{"formula": "Si2GeO6", "sg": "Cm, No. 8", "xc": "rigid-ion Morse (force field)", "formation energy referenced to the C2/m phases of GeO2 and SiO2 [meV/atom]": 20.80}